Computed values

Compound	Method	Remark	Film ε∞,zz (z along the surface normal)
P63mc BeO(11-20) on Fm-3m HfN(100)	r2SCAN+rVV10	this method missed its lab check	2.95
C2/c Y2SiO5(11-1) on Fm-3m Rh(111)	r2SCAN+rVV10	this method missed its lab check	3.34
Fm-3m MgO(100) on Im-3m W(100)	r2SCAN+rVV10	this method missed its lab check	3.02
HfO₂ (011) [Pbca]/WC (112̄0) interface	r2SCAN+rVV10	this method missed its lab check	4.80